Calculations on a niobium arsenide (001) contact on monoclinic hafnium oxide (101̄) with r²SCAN+rVV10 with HSE06 band edges (remark: this method failed a lab check: a barrier's change between two metals on one substrate) yield an electron barrier height of 1.09 eV and a hole barrier height of 4.58 eV.

Calculations on Fm-3m K2Te(110) on Pm-3m Ca3BiN(110) with r²SCAN+rVV10 with HSE06 band edges yield a valence band offset of K₂Te with respect to Ca₃BiN of -2.70 eV and a conduction band offset of K₂Te with respect to Ca₃BiN of -0.623 eV.

Calculations on Rh₂CoFe₄Mn (P4/nmm) with r2SCAN (remark: the magnetic order is undecided) yield a largest atomic magnetic moment of 3.86 μB, a μ0M of 2.16 T, an unsigned degree of spin polarisation at EF of 29 % and an energy by which FM order is favored over the best competing order of 4 meV per magnetic atom.

Calculations on Ti₅Te₄(110) grown on hexagonal boron nitride (0001) with r²SCAN+rVV10 (remark: this method failed a lab check: work of separation) yield a W_sep of 0.332 J/m2.

Calculations on sodium selenide (110) grown on arsenic triselenide (010), coincidence cell 2 with r²SCAN+rVV10 yield a W_sep of 0.325 J/m2, a minimum distance across the interface d_min of 2.98 Å and an interface dipole barrier of -0.571 eV.

Calculations on amorphous CaZrO3 on 4H-SiC with r²SCAN with hybrid band edges (remark: a learned potential made the glass) yield a VBO (barrier for holes) of 2.54 eV.

With r²SCAN+rVV10 with HSE06 band edges, we obtain for sodium chloride (100) grown on Rb₂PtS₂(001) a valence band offset of NaCl with respect to Rb₂PtS₂ of -4.75 eV and a conduction band offset of NaCl with respect to Rb₂PtS₂ of -0.471 eV.

With r2SCAN, we obtain for LiSi₂N₃ (Cmc2₁) a mean atomic volume of 10 Å3/atom.